Simulation summary

Compound, Case, Theory, Minimum F-Rh distance [Å], q_Bader(F solute) [e], "Grain boundary expansion relative to the clean boundary, measured along the boundary normal [Å]"
F-decorated Σ11 (113)[1-10] STGB of FCC Rh, "replacing Rh, 2.78 solute atoms per nm²", r²SCAN, 2.10, -0.68, -0.03